First-principles data

r2SCAN predicts that Ca-substituted wurtzite ZnO (8.33% cation-site substitution) ((0001) thin film under 0% biaxial strain, one quasirandom Zn44Ca4O48 supercell, monodomain state) (remark: not checked against measurements) has a piezoelectric coefficient e33 of 1.43 C/m², a piezoelectric coefficient e31 of -0.63 C/m², a piezoelectric coefficient e15 of -0.47 C/m² and an effective e31 of a clamped film of -1.48 C/m².
HSEsol predicts that Al on Si's site in alpha-quartz SiO2 (P3221) (in its lowest form at each charge) (remark: the supercell may bias an open shell's anisotropy; not checked against measurements) has a strain derivative of the defect formation energy, dE_f/dε, for biaxial tension in the (001) plane, q = +1, E_F at the VBM of -32 meV/%, a strain derivative of the defect formation energy for uniaxial stress along [100] (tensile strain positive), charge state +1, E_F at the VBM, minimum over defect orientations of -26 meV/% and a formation energy change per unit tensile strain under [100] uniaxial stress, highest value over orientations, q = +1, E_F at the valence band maximum of 9 meV/%.
B2GP-PLYP-D3(BJ)//ωB97X-D3(BJ) predicts that the gas-phase ion-pair formation e⁻ + SiHF2I → SiHFI⁺ + F⁻ + e⁻ (remark: not checked against measurements) has an E_th (thermochemical, 0 K) of 10.93 eV.
BEEF-vdW on rev-vdW-DF2 geometries gives an ordered monolayer of the phosphonic acid C4H11O3P (R-PO(OH)2 → RPO3* + H2, R = butyl) on clean copper (111) surface (remark: not checked against measurements; a small difference, which magnifies errors) a differential reaction energy per molecule from 3.64 to 4.55 molecules/nm² (negative = favorable) of -2.1 eV.
HISS + one-dimensional multiphonon theory with HSE06 coupling predicts that a carbon interstitial defect in β-trisilicon tetranitride (net magnetization 1 μB (q = -1), 0 μB (q = -2), metastable geometry for q = -1) (remark: from an extrapolated curve; other routes probably dominate; near or past the s-wave limit, so it only shows fast capture; depends on where the coupling is taken; such values missed their lab check badly, and real capture can be far faster) has a σ_p (direct multiphonon, 300 K, q = -2) of 6.6e-19 cm².
LAK on r2SCAN geometries predicts that an O atom (bonded to 1 In and 2 Ga; 3.61 Å from the defect) at an O vacancy holding one H (charge -1; as H on metal; the missing O was bonded to 3 Ga; nearest metals Ga at 1.9 Å, Ga at 2.4 Å, Ga at 2.5 Å, Ga at 2.7 Å and Zn at 3.4 Å) in amorphous InGaZnO4 (cooled at 3 K/ps) (remark: such values missed their lab check; a learned potential made the glass; it may ionize in a larger cell; metals trap two of the electrons, and in HSE06 such forms are almost never as stable as charge +1) has a ¹⁷O C_Q of 5.75 MHz.
r2SCAN+rVV10 gives a surface Pt atom (bonded to 9 Pt, and to 2 C of the adsorbate; 0.2 Å above the adsorbate-free surface's top heavy atom; one of 2 alike) beside the adsorbed product of the step RuCp2 → Ru(C5H5)* + C5H5* on bare Pt(111) surface (0.94 nm⁻² coverage) (remark: the program warned about the relaxation's electronic state; the product may have lower forms) a minimum Pt–Pt bond length of 2.75 Å, a longest Pt-Pt bond distance of 2.94 Å, a shortest Pt(surface)–C(adsorbate) bond length of 2.18 Å and a length of the longest platinum–carbon bond to the adsorbed species of 2.19 Å.
r2SCAN+rVV10 predicts that BCl3 precursor or reactant on an unpassivated β-Mo2N(001) surface (molecular adsorption, coverage 0.69 nm⁻²) (remark: this method missed its lab check; the surface is metastable, as it has a lower form; at best metastable, as a reacted form is lower in r2SCAN+rVV10) has an adsorption energy E_ads (negative = exothermic) of -2.59 eV.